{"compound": "MnCu2GeS4", "space_group": "I-42m, tetragonal", "method": "GGA-PBEsol", "formation energy [eV per atom]": -0.41}
{"compound": "Na3VTe4", "space_group": "I-43m", "method": "PET-OMAD-S (machine-learned potential)", "formation energy [eV per atom]": -0.53}